DFT results

| Formula | Symmetry | Functional | Bulk elastic modulus [GPa] |
|---|---|---|---|
| ScPd4Au | Cmmm, no. 65 | r2SCAN | 163 |
| Hf2Ir3Al9 | Cmcm, no. 63 | r2SCAN | 163 |
| tantalum oxide nitride | I41md, no. 109 | r2SCAN | 221 |
| YSiBO5 | P3121, no. 152 | r2SCAN | 159 |